With WC, we obtain for monoclinic Ag2 Au4 Cu1 Ni1 Sn4 in C2/m, monoclinic (remark: doubtful: it includes the strain energy of another functional's geometry) a mixing energy relative to AgCuAu2Sn2 and AgNiAu2Sn2 in the Cmcm structure of -0.235 meV atom⁻¹.